Calculated properties

HSE06 predicts that Ga4As3N in P-43m, #215 (remark: doubtful: it includes the strain energy of another functional's geometry) has a mixing enthalpy with respect to F-43m GaAs and F-43m GaN of 224.7 meV atom⁻¹.